Calculated properties

Cr2 F8 Mn1 (space group I-42m), evaluated at temperature T = 600 K
functional: r²SCAN+U
lattice thermal conductivity: 2.6 W/(m K)
isotopically pure lattice thermal conductivity: 2.6 W/(m K)
lattice thermal conductivity in 100 nm grains: 2.4 W/(m K)
lattice thermal diffusivity: 0.73 mm²/s
isochoric heat capacity: 3.51 MJ/(m³ K)
heat capacity weighted anharmonic linewidth percent of frequency: 5.1

spinel Cu2GeO4 (space group I4_1/amd), evaluated at temperature T = 300 K
functional: r2SCAN meta-GGA
lattice thermal conductivity: 20 W/(m K)
isotopically pure lattice thermal conductivity: 20 W/(m K)
lattice thermal conductivity in 100 nm grains: 11 W/(m K)
lattice thermal diffusivity: 6.9 mm²/s
isochoric heat capacity: 2.90 MJ/(m³ K)
heat capacity weighted anharmonic linewidth percent of frequency: 1.0

Na2 O12 Te4 W1 (space group C2/c), evaluated at temperature T = 300 K
functional: r2SCAN meta-GGA
lattice thermal conductivity: 1.2 W/(m K)
isotopically pure lattice thermal conductivity: 1.2 W/(m K)
lattice thermal conductivity in 100 nm grains: 1.1 W/(m K)
lattice thermal diffusivity: 0.54 mm²/s
isochoric heat capacity: 2.27 MJ/(m³ K)
heat capacity weighted anharmonic linewidth percent of frequency: 4.0

indium oxide hydroxide (space group Pmn2_1), evaluated at temperature T = 300 K
functional: r2SCAN meta-GGA
lattice thermal conductivity: 17 W/(m K)
isotopically pure lattice thermal conductivity: 17 W/(m K)
lattice thermal conductivity in 100 nm grains: 9.7 W/(m K)
lattice thermal diffusivity: 6.7 mm²/s
isochoric heat capacity: 2.56 MJ/(m³ K)
heat capacity weighted anharmonic linewidth percent of frequency: 1.3